[PET-OMat-S (machine-learned potential)] Zr2PdNi in P4/mmm: cell volume per atom = 17.6 Å³/atom